Calculated properties

[r²SCAN+rVV10] NaTlPuCl6 in P-31c: formation energy relative to the convex hull = 21 meV/atom, cohesive energy = 3.61 eV atom⁻¹, density = 4.09 g cm⁻³, formation energy per atom including spin-orbit coupling = -1.931 eV atom⁻¹
[hybrid DFT (HSE06)] CuNbO3 in P2_1/c: calculated E_gap = 1.82 eV [experiment: CuNbO3 (phase not stated): band gap = 2.0 eV (approximate)]
[DFT (r2SCAN)] Ta2GeB in P6_3/mmc: worst-axis ρ0λ = 18.7 ×10⁻¹⁶ Ω m²
[hybrid DFT (HSE06)] Cs2TlPCl6 in Fm-3m: calculated min. direct gap = 1.44 eV, bandgap calculated with spin–orbit coupling (SOC) = 1.02 eV, calculated minimum vertical band gap in the presence of SOC = 1.02 eV